crystal, case, theory, remark, result
5-layer stack of BN in Ab Ca Ab Ca Ac stacking, "sites labeled bottom to top, uppercase for anions and lowercase for cations", DFT-LDA, not checked against measurements, separation of the closest atomic planes of layers 1 and 2 (numbered bottom to top) 3.224 Å; separation of the closest atomic planes of layers 2 and 3 (numbered bottom to top) 3.228 Å; separation of the closest atomic planes of layers 3 and 4 (numbered bottom to top) 3.228 Å; separation of the closest atomic planes of layers 4 and 5 (numbered bottom to top) 3.248 Å
a 5-layer stack of MoS2 in AbA BaB AcA BaB AbA stacking, "sites lettered from the bottom, anions in capitals", rev-vdW-DF2, not checked against measurements, separation of the closest atomic planes of layers 1 and 2 (numbered bottom to top) 3.042 Å; separation of the closest atomic planes of layers 2 and 3 (numbered bottom to top) 3.016 Å; separation of the closest atomic planes of layers 3 and 4 (numbered bottom to top) 3.016 Å; separation of the closest atomic planes of layers 4 and 5 (numbered bottom to top) 3.042 Å
multilayer WSe2 (N = 4) in the AbA–CaC–AbA–BaB stacking arrangement, "sites labeled bottom to top, uppercase for anions and lowercase for cations", optB86b-vdW, not checked against measurements, separation of the closest atomic planes of layers 1 and 2 (numbered bottom to top) 3.200 Å; separation of the closest atomic planes of layers 2 and 3 (numbered bottom to top) 3.200 Å; separation of the closest atomic planes of layers 3 and 4 (numbered bottom to top) 3.189 Å